Computed values

With r2SCAN+D3(BJ)-ATM+SOC, we obtain for Al$_{3}$AgLa$_{3}$Ge$_{2}$ (P31m) an electronic DOS in a window of about ±0.4 eV centered on the Fermi energy of 0.429 states/eV per atom.
With r2SCAN+rVV10, we obtain for Si$_{5}$C$_{3}$ (P3m1) an electronic DOS in a window of about ±0.4 eV centered on the Fermi energy of 0.189 states/eV per atom.
Calculations on In$_{2}$AuBaGe (I4mm) with rev-vdW-DF2 yield an electronic DOS in a window of about ±0.4 eV centered on the Fermi energy of 0.360 states/eV per atom.
Calculations on neutral interstitial Bi in BiAuAs (P2$_{1}$3) (24 atoms per supercell) with PBEsol+D3(BJ) yield an electronic DOS in a window of about ±0.4 eV centered on the Fermi energy of 0.392 states/eV per atom.
Calculations on a neutral Pt vacancy in NbPtS3Se (Pm) (24-atom cell) with rev-vdW-DF2 yield an electronic DOS in a window of about ±0.4 eV centered on the Fermi energy of 0.185 states/eV per atom.
Calculations on Pd incorporated on the Au sublattice (site 1 of 2) in In$_{2}$Au (P31m) (1 of 9 replaced) with r²SCAN yield an electronic DOS in a window of about ±0.4 eV centered on the Fermi energy of 0.404 states/eV per atom.
Calculations on AuLa$_{2}$ (Pnma) with r²SCAN yield an electronic DOS in a window of about ±0.4 eV centered on the Fermi energy of 0.900 states/eV per atom.
With AM05, we obtain for Al$_{3}$Co (P6$_{3}$/mmc) an electronic DOS in a window of about ±0.4 eV centered on the Fermi energy of 0.234 states/eV per atom.
Calculations on Ni incorporated on the Pt sublattice in InPt$_{2}$Ca$_{2}$ (C2/c) (25% Ni substitution) with DFT-LDA yield an electronic DOS in a window of about ±0.4 eV centered on the Fermi energy of 0.441 states/eV per atom.
Calculations on neutral interstitial Ag in AgFeSc$_{2}$ (P4/mmm) (32 atoms per supercell) with OFR2 yield an electronic DOS in a window of about ±0.4 eV centered on the Fermi energy of 0.517 states/eV per atom.
Calculations on SnPdS$_{4}$ (P2/m) with rVV10 yield an electronic DOS in a window of about ±0.4 eV centered on the Fermi energy of 0.172 states/eV per atom.
With r2SCAN+rVV10, we obtain for Ni2AlO4 (I41/amd) an electronic DOS in a window of about ±0.4 eV centered on the Fermi energy of 0.429 states/eV per atom, a spin polarization around the Fermi energy of 91.78 % and a maximum local spin moment of 1.360 μB.
With mBEEF, we obtain for PtFeMn$_{6}$ (P4/mmm) (remark: doubtful) an electronic DOS in a window of about ±0.4 eV centered on the Fermi energy of 0.961 states/eV per atom, a spin polarization around the Fermi energy of -11.03 % and a maximum local spin moment of 3.061 μB.
With GGA-PBEsol, we obtain for CuAuPdSc (I$\bar{4}$m2) an electronic DOS in a window of about ±0.4 eV centered on the Fermi energy of 0.361 states/eV per atom.
Calculations on Sn$_{2}$GeSi (P$\bar{3}$m1) with r²SCAN yield an electronic DOS in a window of about ±0.4 eV centered on the Fermi energy of 0.212 states/eV per atom.
Calculations on Re incorporated on the Fe sublattice in L12 Fe$_{3}$Ge (16.7% Re substitution) with GGA-PBEsol yield an electronic DOS in a window of about ±0.4 eV centered on the Fermi energy of 0.842 states/eV per atom, a spin polarization around the Fermi energy of -24.32 %, a total spin magnetic moment of the cell of 12.51 μB and a maximum local spin moment of 2.524 μB.